Simulation summary

SnCu₂Li [Fm3̄m]
functional: r2SCAN, from the Fermi surface
mean plasma frequency: 7.67 eV

hafnium oxysulfide [P4/nmm]
functional: r2SCAN+rVV10
net magnetic moment μ: 0.00 μ_B/atom

Bi₃NaS₅ [P1̄]
functional: r2SCAN+rVV10
formation energy from the elements: -0.62 eV/atom

SrBaB₄C₄ [I422]
functional: DFT (r2SCAN)
theoretical minimum direct energy gap: 0.56 eV

Fe₃Ge₂O₈ [Pnnm]
functional: r2SCAN+U
shear modulus: 47 GPa
elastic modulus (E): 119 GPa

Al₂LiPS₂ [I4̄m2], temperature: 300
functional: DFT (r2SCAN)
lattice thermal conductivity κ_L in the c direction at 300 K from the phonon BTE with the r2SCAN functional: 15.65 W/(m·K)

Ir₂SrO₄ [Pnma]
functional: hybrid DFT (HSE06)
theoretical minimum direct energy gap: 2.50 eV

ScMgPdIn [F-43m]
functional: DFT (r2SCAN)
mass per unit volume: 6.51 g/cm3
E_compound − E_competing phases: 89 meV atom⁻¹
E_coh per atom: 3.63 eV/atom
N(E_F): 0.30 per eV per atom